First-principles data

Compound  Space group  Functional  Result  observed
BiMoO₄  Cmcm  DFT-r2SCAN  density 7.54 g/cm³; energy above competing phases 8 meV/atom; cohesive energy 5.04 eV/atom; states at Fermi level 0.19 per eV per atom  -
Ti3SnN2  P63/mmc  DFT-r2SCAN  density 6.37 g/cm³; energy above competing phases 34 meV/atom; cohesive energy 5.87 eV/atom; states at Fermi level 0.57 per eV per atom  -
Ca₄InGe₄  C2/c  DFT-r2SCAN  density 4.26 g/cm³; energy above competing phases 5 meV/atom; cohesive energy 3.61 eV/atom; states at Fermi level 0.24 per eV per atom  -
K₂GeSi₆O₁₅  P1̄  DFT-r2SCAN  density 3.01 g/cm³; energy above competing phases 1 meV/atom; cohesive energy 5.97 eV/atom  -
Ti₃Ta₂C₄  C2/m  DFT-r2SCAN  density 8.78 g/cm³; energy above competing phases 8 meV/atom; cohesive energy 7.63 eV/atom; states at Fermi level 0.26 per eV per atom  -
beta-GeSe2  P21/c  r²SCAN+rVV10  density 4.34 g/cm³; energy above competing phases 9 meV/atom; cohesive energy 3.45 eV/atom  density 4.39 g/cm³ (layered, α-GeS2 type); GeSe2 (phase not stated): cohesive energy 3.14 eV per atom (heats of formation)
CaMgPt  Pnma  DFT-r2SCAN  density 6.64 g/cm³; energy above competing phases -48 meV/atom; cohesive energy 4.03 eV/atom; states at Fermi level 0.34 per eV per atom  -
Ga2SbSe4  P4/nnc  r²SCAN+rVV10  density 5.21 g/cm³; energy above competing phases -6 meV/atom; cohesive energy 3.38 eV/atom  -
Ta₂AuAl₃  P6₃/mmc  DFT-r2SCAN  density 11.24 g/cm³; energy above competing phases -39 meV/atom; cohesive energy 5.45 eV/atom; states at Fermi level 0.21 per eV per atom  -
Li₂SiSe₃  Cmc2₁  r²SCAN+D4  density 3.40 g/cm³; energy above competing phases 6 meV/atom  -
defect chalcopyrite HgIn₂Te₄  -  r²SCAN+rVV10  density 6.35 g/cm³; energy above competing phases -16 meV/atom; cohesive energy 2.67 eV/atom  density 6.3 g/cm³ (defect chalcopyrite (uncertain))
Sr₂Al₂O₅  Ima2  r²SCAN+rVV10  density 4.63 g/cm³; energy above competing phases 32 meV/atom; cohesive energy 6.12 eV/atom  -